PtRu2O6 in P-3m1, no. 164; r²SCAN; distance to the next valence band of its spin: 0.03 eV
Eu(OH)Br·2H2O in P4/nmm, no. 129; r2SCAN+rVV10; distance to the next valence band of its spin: 0.00 eV
Rb2NpF6 in P-31m; r²SCAN; distance to the next valence band of its spin: 0.02 eV
Y3Ti3O8Se2 in P2_1/m, no. 11; r2SCAN+U; distance to the next valence band of its spin: 0.65 eV
OsCl2F3 in P-1, no. 2; r2SCAN+rVV10; distance to the next valence band of its spin: 0.04 eV
KLi2CrH6 in Pnnm, no. 58; r²SCAN; distance to the next valence band of its spin: 0.07 eV
NaFe(SeO4)2 in C2/m; r2SCAN+U; distance to the next valence band of its spin: 0.11 eV
Tl2CeUS4 in P2/m, no. 10; r2SCAN+rVV10; distance to the next valence band of its spin: 0.00 eV
Na3Sc2NpSe6 in C2/m; r²SCAN; distance to the next valence band of its spin: 0.04 eV
CsPb2CeCl8 in P2/m; r2SCAN+U; distance to the next valence band of its spin: 1.32 eV; distance to the valence top of the other spin: 1.32 eV
CaVO2 in R-3m, no. 166; r2SCAN+U; distance to the next valence band of its spin: 0.00 eV
Fe3(BO3)F3 in P6_3/m, no. 176; r2SCAN+U; distance to the next valence band of its spin: 0.00 eV
K3MnO4 in I-42m, no. 121; r2SCAN+U; distance to the next valence band of its spin: 0.06 eV
SrLaFeO4 in I4mm, no. 107; r2SCAN+U; distance to the next valence band of its spin: 0.18 eV
USe2Br2 in C2/m; r2SCAN+rVV10; distance to the next valence band of its spin: 0.00 eV
K3Mo2Br9 in P6_3/m, no. 176; r2SCAN+U+rVV10; distance to the next valence band of its spin: 0.00 eV
CsRu(PO4)2 in R-3, no. 148; r²SCAN; distance to the next valence band of its spin: 0.26 eV
RbRuHCl6 in P-1, no. 2; r2SCAN+rVV10; distance to the next valence band of its spin: 0.41 eV
CaMn2Cm2Ti2O12 in P1, no. 1; r2SCAN+U; distance to the next valence band of its spin: 0.01 eV
Cs2PbPdCl6 in Fm-3m, no. 225; r2SCAN+rVV10; distance to the next valence band of its spin: 0.58 eV
CuCr2(P2O7)2 in P2_1/c, no. 14; r2SCAN+U; distance to the next valence band of its spin: 0.00 eV
MgW2O6 in Pmn2_1, no. 31; r2SCAN+U; distance to the next valence band of its spin: 0.25 eV
Cs2ReBr4Cl2 in C2/m, no. 12; r2SCAN+rVV10; distance to the next valence band of its spin: 0.03 eV
CaFeGaO4 in Cmcm, no. 63; r2SCAN+U; distance to the next valence band of its spin: 0.01 eV